DFT results

Formula & Space group & Theory & Atomic volume [A^3/atom] \\
\hline
In2GeI8 & C2/m & r²SCAN+rVV10 & 41 \\